Computed values

Crystal & System & Theory & Remark & net growth per cycle of platinum at a deposition temperature of 300 °C [atoms/nm²] & net growth per cycle of platinum at a deposition temperature of 400 °C [atoms/nm²] \\
\hline
Pt(acac)2/NH3 thermal ALD process for Pt on Pt(111) & doses: 10 Pa for 2 s then 100 Pa for 10 s, with 5 s purges, acac: acetylacetonate & a mean-field microkinetic model on rev-vdW-DF2 (worse than guessing on published processes) & this model missed its lab check; the model has no sink for the precursor's carbon, so any that stays limits growth; self-limited growth & 1.9 & 1.6 \\